DFT results

Q: What does PBEsol+DMFT give for GdPd2Si2 (gadolinium palladium silicide) in I4/mmm, tetragonal?
A: The largest lasting moment of a d shell in the paramagnet is 0.007 μB, the largest instantaneous moment of a d shell is 0.754 μB and the mass enhancement of the quasiparticles is 1.013.

Task: estimate the PBEsol+DMFT result for In2PbFeCl6 (indium lead iron chloride) in R-3, rhombohedral ([11-20] axis strained uniaxially by -0.8%).
Answer: largest lasting moment of a d shell in the paramagnet 3.834 μB and largest instantaneous moment of a d shell 3.857 μB

Task: estimate the PBEsol+DMFT result for Fe3In2B2 (iron indium boride) in Cmmm, orthorhombic.
Answer: largest lasting moment of a d shell in the paramagnet 1.987 μB, largest instantaneous moment of a d shell 2.365 μB and mass enhancement of the quasiparticles 3.358

Task: estimate the PBEsol+DMFT result for V5MnFe4 intermetallic in P4/mmm, tetragonal.
Answer: largest lasting moment of a d shell in the paramagnet 0.750 μB, largest instantaneous moment of a d shell 1.881 μB and mass enhancement of the quasiparticles 1.793